Simulation summary

Rh in Fm-3m, Pt on Rh's site at the 1/2⟨110⟩ edge dislocation, Burgers vector 1/2⟨110⟩, line along ⟨112⟩, glide plane (111), one defect per 9.3 Å of line | GGA-PBEsol | distance from Pt to its nearest atom (in the bulk) 2.69 Å | Löwdin charge of Pt (in the bulk) 0.30 e